{"formula": "MeOH adsorbed on fluorinated hexagonal La2O3(0001), with 15.0 F per nm²", "case": "molecular adsorption, coverage 0.83 nm⁻²", "xc": "r2SCAN+rVV10", "remark": "one of several forms of this termination; the surface is metastable, as it has a lower form; a bond of the surface opens", "length of the shortest adsorbate-to-surface O-La bond [Å]": 2.67, "shortest donor-H-to-acceptor distance in O-H···F hydrogen bonds from the adsorbate [Å]": 1.71, "largest change in oxygen-hydrogen bond length on adsorption [Å]": 0.028, "largest change in carbon-oxygen bond length on adsorption [Å]": 0.026, "largest change in carbon-hydrogen bond length on adsorption [Å]": -0.005}